CsMgH₃ (R3̄m), carriers: holes by PBEsol, with the gap widened to HSE06's => ε∞ (scissor-corrected to the HSE06 gap) 3.4, ε_static (Eg widened to the HSE06 value) 8.4
BaCdAsI (P3̄m1), carriers: electrons by PBEsol, with the gap widened to HSE06's => ε∞ (scissor-corrected to the HSE06 gap) 7.6, ε_static (Eg widened to the HSE06 value) 12.7
MgH₂ (I4₁/amd), carriers: holes by PBEsol, with the gap widened to HSE06's => ε∞ (scissor-corrected to the HSE06 gap) 3.3, ε_static (Eg widened to the HSE06 value) 7.6
zinc blende ZnS (F4̄3m) by PBEsol, with the gap widened to HSE06's => ε∞ (scissor-corrected to the HSE06 gap) 5.2, ε_static (Eg widened to the HSE06 value) 8.4
LiMg2AlTe4 (I-4), carriers: holes by PBEsol, with the gap widened to HSE06's => ε∞ (scissor-corrected to the HSE06 gap) 5.3, ε_static (Eg widened to the HSE06 value) 7.6
body-centered tetragonal ZnO, carriers: electrons by PBEsol, with the gap widened to HSE06's => ε∞ (scissor-corrected to the HSE06 gap) 3.9, ε_static (Eg widened to the HSE06 value) 8.7
ZnBe₂S₃ (Imm2), carriers: holes by PBEsol, with the gap widened to HSE06's => ε∞ (scissor-corrected to the HSE06 gap) 5.0, ε_static (Eg widened to the HSE06 value) 7.6
CsAuS (Cmcm), carriers: holes by PBEsol, with the gap widened to HSE06's => ε∞ (scissor-corrected to the HSE06 gap) 4.1, ε_static (Eg widened to the HSE06 value) 8.7
Cd₂SbI (I4̄2d), carriers: electrons by PBEsol, with the gap widened to HSE06's => ε∞ (scissor-corrected to the HSE06 gap) 7.2, ε_static (Eg widened to the HSE06 value) 12.0
KNbTe₂ (P6₃/mmc), carriers: electrons by PBEsol, with the gap widened to HSE06's => ε∞ (scissor-corrected to the HSE06 gap) 11.4, ε_static (Eg widened to the HSE06 value) 13.2
K2HgO2 (I4/mmm), carriers: holes by PBEsol, with the gap widened to HSE06's => ε∞ (scissor-corrected to the HSE06 gap) 2.9, ε_static (Eg widened to the HSE06 value) 6.2
KNbS₂ (P6₃/mmc), carriers: electrons by PBEsol, with the gap widened to HSE06's => ε∞ (scissor-corrected to the HSE06 gap) 9.3, ε_static (Eg widened to the HSE06 value) 11.0
Li₂Al₂Te₃Se (C2), carriers: holes by PBEsol, with the gap widened to HSE06's => ε∞ (scissor-corrected to the HSE06 gap) 5.3, ε_static (Eg widened to the HSE06 value) 7.5